DFT results

HfNbSn2O8 (P-4m2) by LAK (remark: doubtful) -> DOS within ~0.4 eV of EF 0.256 states/eV per atom
MnFe2PdB2 (#35) by DFT (PBEsol) -> DOS within ~0.4 eV of EF 0.783 states/eV per atom, spin polarization near EF -3.05 %, maximum atom-resolved spin moment 2.048 μB
NbSn3Se8 (P-6m2), on the lattice of NbMo3Se8 by r2SCAN meta-GGA -> DOS within ~0.4 eV of EF 0.635 states/eV per atom
CsCl-type MnHg (#221), (111) biaxial strain, ε = -3% by DFT-LDA -> DOS within ~0.4 eV of EF 0.688 states/eV per atom, maximum atom-resolved spin moment 3.619 μB; vs lab value: unstrained MnHg (Pm-3m): ordered moment 3.7 μB (powder, for Mn, neutron diffraction)
NbW3S7Se (P3m1) by optB86b-vdW -> DOS within ~0.4 eV of EF 0.192 states/eV per atom
ordered Ta0.5Nb0.5P (#25), Pmm2 ordered phase, 25% dissimilar pairs by revPBE -> DOS within ~0.4 eV of EF 0.223 states/eV per atom
HfTi6N7 (C2/m), -2.4% uniaxial strain along [001], other dimensions held by r2SCAN meta-GGA -> DOS within ~0.4 eV of EF 0.383 states/eV per atom, strain energy Es 9.615 meV per atom, σ (uniaxial, tension positive) -12.74 GPa
VSnTe4 (#10) by optB86b-vdW -> DOS within ~0.4 eV of EF 0.671 states/eV per atom, maximum atom-resolved spin moment 1.014 μB
AuInTe2 (#187), at 2 gigapascals by DFT-LDA -> DOS within ~0.4 eV of EF 0.457 states/eV per atom
SbB7N8 (#25) by WC -> DOS within ~0.4 eV of EF 0.155 states/eV per atom
TiNb3O8 (#71) by DFT (PBE) -> DOS within ~0.4 eV of EF 0.430 states/eV per atom
V3W4N7 (P3m1), +0.8% uniaxial strain along [0001] by r2SCAN meta-GGA -> DOS within ~0.4 eV of EF 0.425 states/eV per atom, strain energy Es 1.345 meV per atom, σ (uniaxial, tension positive) 5.798 GPa
MnFePtNi9 (Amm2) by DFT (PBE) -> DOS within ~0.4 eV of EF 1.105 states/eV per atom, spin polarization near EF -39.92 %, maximum atom-resolved spin moment 3.169 μB
ordered W0.5Mo0.5Te2 (#6) by rVV10 -> DOS within ~0.4 eV of EF 0.329 states/eV per atom
NiAs-type MnSb, spins antiparallel between neighbouring (10-10) planes by RPBE -> DOS within ~0.4 eV of EF 0.700 states/eV per atom, maximum atom-resolved spin moment 3.113 μB, energy difference ΔE with respect to the ferromagnetically initialised state 85.76 meV per Mn atom; vs lab value: MnSb (NiAs type, P63/mmc): ordered moment 3.3 μB (powder, for Mn, 293 K, magnetic form factor extrapolated to zero scattering vector, neutron diffraction)
La4Rh3 (#220) by r2SCAN meta-GGA -> DOS within ~0.4 eV of EF 0.549 states/eV per atom
HfMo5CN5 (#156) by DFT (PBEsol) -> DOS within ~0.4 eV of EF 0.414 states/eV per atom
Ti3Mo5CN7 (#8), (010) biaxial strain, ε = +3.6% by RPBE -> DOS within ~0.4 eV of EF 0.397 states/eV per atom
GeSi5C5Sn (#156) by DFT-LDA -> DOS within ~0.4 eV of EF 0.154 states/eV per atom
TiHf2NbO8 (#12) by BLYP (remark: doubtful) -> DOS within ~0.4 eV of EF 0.308 states/eV per atom, spin polarization near EF 54.16 %
ZrTa3Si2 (#26), +3% biaxial strain in (001), no Poisson relaxation by DFT (PBE) -> DOS within ~0.4 eV of EF 0.620 states/eV per atom, strain energy Es 38.48 meV per atom, mean biaxial stress (tension positive) 11.32 GPa
Zr8N5 (#115) by AM05 -> DOS within ~0.4 eV of EF 0.489 states/eV per atom
BiNbTe4 (#11), at 3 gigapascals by r2SCAN+D3(BJ) -> DOS within ~0.4 eV of EF 0.573 states/eV per atom
Be2NiAgAl2 (#6), at 12 gigapascals by DFT (PBE) -> DOS within ~0.4 eV of EF 0.295 states/eV per atom